Calculated properties

Formula; Case; Functional; Remark; Result
Si dangling bond (backed by two Si and one O) with added O near the interface of HfSiO4 on Si(001); 0.6 Å into the Si from interface 2, the lower (001) face of Si against HfSiO4; HISS; "one site in one model; the site was built around H, so may be tight; a lower structure may be missing; the passivant also bonds to other atoms; includes a wider rearrangement of the stack; not checked against measurements"; "passivation energy relative to O2 molecules (negative if exothermic) with the Fermi level at Si midgap -5.23 eV; ΔE_pass for H2O → H2 passivation (exothermic < 0), EF at midgap of Si -2.47 eV"
4H-SiC; phosphorus at an interstitial site (P_{i}), 4H polytype, charge +1; HSE06 (partly with r2SCAN force constants) + T-matrix; "not checked against measurements; the defect's scattering is probably a little low; a charged defect's resonance can depend on the cell's size; from a small supercell, whose images affect the defect strongly"; lowest resonance frequency of phonon scattering from scattering phase shifts, sharp and broad resonances alike 5.2 THz
CH2CCHCCH* on Ir(100); -; detailed balance with unit sticking on r2SCAN+rVV10//rev-vdW-DF2; the same calculation in rev-vdW-DF2 missed its lab check on binding energies; "log₁₀ of the desorption rate coefficient in s⁻¹ at 200 °C -47.2; log₁₀ of the desorption rate coefficient in s⁻¹ at 300 °C -35.4; log₁₀ of the desorption rate coefficient in s⁻¹ at 400 °C -27.1"
Ge-Ge bond oxidation of Ge(GeH3)2(OH)-GeH3 (germanium cluster model) by H2O2 with F⁻ in aqueous solution; 3 further explicit waters, etchant at 1 mol/L, its parts already together, multistep oxidation; ωB97M-V/C-PCM//B3LYP-D4; "this method missed its lab check; the change with temperature is unreliable; ωB97M-V's barriers for Ge and SiGe are far above those from measured etch rates"; log10 of the Eyring rate constant per bond (s⁻¹) at 80 °C and 1 M preassociated etchant -5.6